First-principles data

L12 AuCu<sub>3</sub> by PET-OMAD-S (machine-learned potential) → longitudinal speed of sound in a polycrystal 4.138 km/s, transverse speed of sound in a polycrystal 1.961 km/s, elastic Debye temperature 281.0 K; vs observed: Debye temperature 285 K (ordered L1_2, calorimetric)
NbTa2C3 [P-3m1] by revPBE (remark: doubtful: it includes the strain energy of another functional's geometry) → formation energy -0.65 eV/atom
Sc2AlIn3N6 [P1], at 2.5 GPa by DFT (PBEsol) → volume 14.0 Å³/atom
niobium(V) oxide [Pmmn, orthorhombic], (001) biaxial strain, ε<sub>∥</sub> = +2.4%, ε<sub>⊥</sub> = 0 by DFT (PBE) → mean in-plane stress, positive in tension 9.622 GPa